{"formula": "Ga4BaO7", "sg": "P63/m", "case": "neutral Ba vacancy, barium chemical potential at its upper limit", "xc": "DFT (r2SCAN)", "E_form [eV]": 10.42}
{"formula": "Na2Te2O5", "sg": "C2/c", "case": "(001) surface, ending in O over Te, Na, 2 O, O, Te, Na, 2 O, Na, Te, O, 2 O, Na, Te, O and TeO", "xc": "DFT (r2SCAN)", "outward relaxation of surface O atoms relative to the slab center [Å]": -0.20}
{"formula": "Ba3Lu4O9", "sg": "R32", "case": "Lu on Ba's site", "xc": "DD-RSH-CAM", "remark": "The perfect crystal gains by a distortion that a defect or a carrier set off in another calculation, so it is probably unstable at 0 K, and these numbers are for the undistorted form; From another starting structure this defect rearranged the whole cell, so a lower form exists, its energies are upper limits, and its levels may be wrong", "donor level (+/0) above Ev [eV]": 5.04, "donor level (+/0) below Ec [eV]": 0.95}
{"formula": "(31-1)-oriented C6H8MnO4 surface", "sg": "C2/c", "case": "terminated by H (out of HCO), with O (out of H2O), H, H (out of HC), C (out of HC), 2 H (out of H2O), C, H, CO (out of HCO) and MnHC2 beneath", "xc": "r2SCAN+rVV10", "γ_surf [J m⁻²]": 0.32}
{"formula": "TaNbON (50% Ta)", "sg": "P21/c", "case": "random-alloy phase", "xc": "hybrid DFT (HSE06)", "theoretical bandgap [eV]": 2.87}
{"formula": "Pd3P2S8", "sg": "P-3m1", "case": "Cl-for-S substitution, Wyckoff position 2d (1/3, 2/3, 0.6)", "xc": "r2SCAN+rVV10 with HSE06 band edges", "remark": "further charges may be stable", "E_ZPL (hole capture, initial charge -1) [eV]": 1.82, "relaxation energy for hole capture in charge state -1 [eV]": 0.59, "average phonon energy ⟨ħω⟩ for hole trapping at a defect of charge -1 [meV]": 26, "lower bound on the HR factor for hole capture at charge -1": 23.3, "classical nonradiative hole-trapping barrier (defect charge -1 before capture) [eV]": 0.63, "emission peak energy for radiative hole capture in charge state -1 [eV]": 1.22}
{"formula": "(001)-oriented DyAsTe surface", "sg": "Pnma", "case": "Dy-terminated, with Te beneath", "xc": "DFT (r2SCAN)", "outward relaxation of surface Dy atoms relative to the slab center [Å]": -0.40}
{"formula": "(01-18)-oriented Ga3Ni4Mn surface", "sg": "R-3m", "case": "Ga3Ni4Mn-terminated, with Ga3Ni4Mn beneath", "xc": "DFT (r2SCAN)", "E_vac − EF [eV]": 4.75}
{"formula": "Bi14MoO24", "sg": "P1", "case": "(1-11) surface, ending in BiO over Bi2O3, from the bulk band edges", "xc": "DFT (r2SCAN)", "ionization energy [eV]": 5.44}
{"formula": "(111)-oriented L21 SnVFe2 surface", "case": "terminated by half a layer of Sn, with Fe beneath", "xc": "DFT (r2SCAN)", "direction-averaged surface stress (tensile positive) [N/m]": 2.2}
{"formula": "AgSO3F", "sg": "P21", "case": "C-for-O substitution, Wyckoff position 2a (0.49, 0.76, 0.25)", "xc": "r2SCAN with HSE06 band edges", "unpaired-electron count n_unp at a net charge of +1": 1, "unpaired-electron count n_unp at a net charge of 0": 2, "unpaired-electron count n_unp at a net charge of -1": 1, "unpaired-electron count n_unp at a net charge of -2": 0.00}
{"formula": "(0001)-oriented CaMnC2O6 surface", "sg": "R-3", "case": "terminated by half a layer of Mn, with CO3 beneath", "xc": "r2SCAN+U", "outward relaxation of surface Mn atoms relative to the slab center [Å]": -0.63}
{"formula": "(001)-oriented MgNa4Ge2Se6 surface", "sg": "C2", "case": "terminated by half a layer of Na, with Se beneath", "xc": "DFT (r2SCAN)", "direction-averaged surface stress (tensile positive) [N/m]": -0.3}
{"formula": "(110)-oriented VTi7N8 surface", "sg": "Fm-3m", "case": "Ti4N4-terminated, with Ti3VN4 beneath", "xc": "DFT (r2SCAN)", "E_vac − EF [eV]": 3.08}
{"formula": "Tl3SbS3", "sg": "R3m", "case": "interstitial H", "xc": "hybrid DFT (HSE06)", "transition level (+/-) above Ev [eV]": 1.47, "transition level (+/-) below Ec [eV]": 0.46}
{"formula": "beta-Ga2O3", "case": "Sn-for-Ga substitution next to a Sn-for-Ga substitution", "xc": "DFT (r2SCAN)", "E_bind for (Sn_Ga-Sn_Ga)^2+ formed from Sn_Ga^+ + Sn_Ga^+ (> 0 is attractive) [eV]": -0.48}
{"formula": "Ca2ZnSi3", "sg": "Fmmm", "case": "(001) surface, ending in half a plane of Ca over 2 Si", "xc": "DFT (r2SCAN)", "E_vac − EF [eV]": 3.00}
{"formula": "ordered Hf0.5Zr0.5O2", "sg": "Pc", "case": "Ga-for-Hf substitution next to a Ga-for-Hf substitution, ordered arrangement of the alloy atoms", "xc": "hybrid DFT (HSE06)", "remark": "some electrons of Ga_Hf–Ga_Hf(-4) may be the host's own", "transition level (2-/4-) above Ev [eV]": 5.27, "transition level (2-/4-) below Ec [eV]": 0.31}
{"formula": "(100)-oriented Bi13O20 surface", "sg": "I23", "case": "terminated by 2 O, with Bi2O2 beneath, from the bulk band edges", "xc": "hybrid DFT (HSE06)", "ionization energy [eV]": 5.29}
{"formula": "Ba2Nb5O9", "sg": "P4/mmm", "case": "dilute Ir solute", "xc": "DFT (r2SCAN)", "remark": "it replaces Nb", "dissolution enthalpy under solute-saturated conditions [eV]": 3.65, "relaxation volume ΔV_rel [Å³ per solute atom]": -3.5}
{"formula": "HfNa2Si2O7", "sg": "P-1", "case": "Si on the Hf site", "xc": "r2SCAN with HSE06 band edges", "remark": "further charges may be stable", "unpaired-electron count n_unp at a net charge of +1": 1, "unpaired-electron count n_unp at a net charge of 0": 0.00}
{"formula": "α-Si3N4", "sg": "P31c", "case": "Y-for-Si substitution, Wyckoff position 6c at (0.08, 0.51, 0)", "xc": "hybrid DFT (HSE06)", "zero-phonon line (ZPL) for electron capture at q = 0 [eV]": 4.66, "reorganisation energy λ for electron capture by a centre of charge 0 [eV]": 1.75, "vertical emission energy for radiative electron capture by the 0 state [eV]": 2.91, "full width at half maximum of the emission band at 300 K for electron capture at charge 0 [eV]": 0.87}
{"formula": "(010)-oriented Ta2MnZn2O8 surface", "sg": "C2/c", "case": "terminated by 4 O, with 2 O beneath, from the bulk band edges", "xc": "r2SCAN+U", "EA [eV]": 2.76}
{"formula": "Nb3B4", "sg": "Immm", "case": "(011) surface, ending in Nb over Nb and Nb", "xc": "DFT (r2SCAN)", "E_vac − EF [eV]": 4.06, "experiment": "Nb3B4 (Immm): work function 3.88 eV (extrapolated to 0 K from linear high-temperature dependence)"}
{"formula": "half-Heusler ScNiSb", "sg": "F-43m", "case": "Ge on Sb's site", "xc": "r2SCAN with HSE06 band edges", "acceptor level (0/-) above Ev [eV]": 0.02, "acceptor level (0/-) below Ec [eV]": 0.37}
{"formula": "Mo3Bi10O24", "sg": "C2", "case": "Bi vacancy, growth environment most conducive to this defect, lattice site 4c (0.24, 0.48, 0.81)", "xc": "r2SCAN with HSE06 band edges", "remark": "further charges may be stable", "defect formation energy at the valence band maximum (q = +1) [eV]": 1.35, "defect formation energy at the valence band maximum (q = 0) [eV]": 3.01, "defect formation energy at the valence band maximum (q = -1) [eV]": 4.77, "defect formation energy at the valence band maximum (q = -3) [eV]": 7.76}
{"formula": "(100)-oriented Nb16Ba3O23 surface", "sg": "Cmmm", "case": "Ba3Nb2O7-terminated, with Nb7O8 beneath", "xc": "DFT (r2SCAN)", "E_vac − EF [eV]": 2.02}
{"formula": "(01-1)-oriented C18H10N4O4Zn surface", "sg": "P-1", "case": "terminated by half a layer of C, with H beneath, from the bulk band edges", "xc": "hybrid DFT (HSE06)", "EA [eV]": 3.06}
{"formula": "W6Fe7", "sg": "R-3m", "case": "(10-11) surface, ending in half a plane of Fe over 2 Fe", "xc": "DFT (r2SCAN)", "m_loc of the uppermost Fe sites [μ_B]": 3.05}
{"formula": "(100)-oriented GaRhY surface", "sg": "Pnma", "case": "Y-terminated, with Ga beneath", "xc": "DFT (r2SCAN)", "γ_surf [J m⁻²]": 1.46}
{"formula": "α-quartz SiO2", "case": "As-for-Si substitution next to a Mg-for-Si substitution", "xc": "hybrid DFT (HSE06)", "acceptor level (0/-) above Ev [eV]": 2.12, "acceptor level (0/-) below Ec [eV]": 5.66}
{"formula": "(011)-oriented MnSb2F12 surface", "sg": "P-1", "case": "F-terminated, with F and F beneath, from the bulk band edges", "xc": "r2SCAN+U+rVV10", "ionization energy [eV]": 9.39}